Calculated properties

[r2SCAN+U] BaNi2Sn2O7 in I4/mmm, No. 139, at a temperature of 300 K: phonon frequency below which 50% of the heat is carried for a grain size of 100 nm = 128 cm^-1, phonon frequency below which 90% of the heat is carried for a grain size of 100 nm = 278 cm^-1